First-principles data

phosphorus in silicon (001) strained by +0.7% and exposed to arsenic at Δμ = −0.2 eV by VASP (PBE) → clearing threshold in Δμ -0.862 eV, distance to the nearest phase boundary 0.66 eV, energy of segregation -0.521 eV